rev-vdW-DF2 run on MoO₂I adsorbed on the Mo(321) surface (remark: this method missed its lab check on binding energies; some starts fell apart, so it may be short-lived) finished: harmonic Gibbs free energy of adsorption at 10 Pa and 200 °C = -5.40 eV, harmonic Gibbs free energy of adsorption at 10 Pa and 300 °C = -5.09 eV, harmonic Gibbs free energy of adsorption at 10 Pa and 400 °C = -4.79 eV
r2SCAN+rVV10//rev-vdW-DF2 run on CH3C(CH3)NH adsorbed on Si-terminated Mo3Si(110) (remark: the same calculation in rev-vdW-DF2 missed its lab check on binding energies) finished: harmonic Gibbs free energy of adsorption at 10 Pa and 200 °C = 0.01 eV, harmonic Gibbs free energy of adsorption at 10 Pa and 300 °C = 0.30 eV, harmonic Gibbs free energy of adsorption at 10 Pa and 400 °C = 0.59 eV
optB88-vdW//rev-vdW-DF2 run on Rh(2,4-pentanedionate)3 surface species on (211)-oriented rhodium, acac: acetylacetonate (remark: the same calculation in rev-vdW-DF2 missed its lab check on binding energies) finished: harmonic Gibbs free energy of adsorption at 10 Pa and 200 °C = -1.35 eV, harmonic Gibbs free energy of adsorption at 10 Pa and 300 °C = -1.00 eV, harmonic Gibbs free energy of adsorption at 10 Pa and 400 °C = -0.65 eV
RPBE//rev-vdW-DF2 run on CpH adsorbed on Ni/Si-terminated NiSi(010) (axes b < a < c) (remark: the same calculation in rev-vdW-DF2 missed its lab check on binding energies) finished: harmonic Gibbs free energy of adsorption at 10 Pa and 200 °C = 0.41 eV, harmonic Gibbs free energy of adsorption at 10 Pa and 300 °C = 0.70 eV, harmonic Gibbs free energy of adsorption at 10 Pa and 400 °C = 0.99 eV